[r2SCAN+rVV10] shorted SrRuO3(001)/PbTiO3(001)/SrRuO3(001) MFM stack (tetragonal P4mm ferroelectric, RuO2 electrode termination), 17 cation planes thick, ending in PbO, at -1% biaxial strain, cubic perovskite SrRuO3 strained to fit the film, abrupt single-domain model, at the interface that the polarization points toward (remark: not checked against measurements): distance between the film's outermost cation plane and the first electrode plane = 1.70 angstrom, intralayer buckling of the electrode's 1st layer = 0.15 angstrom, Bader charge per unit area of the electrode half nearer the interface = -3.13 e/nm², average Bader charge of the film's outermost O atoms = -1.17 e, z(outermost O) − z(outermost cations) in the film (z pointing outward) = -0.37 angstrom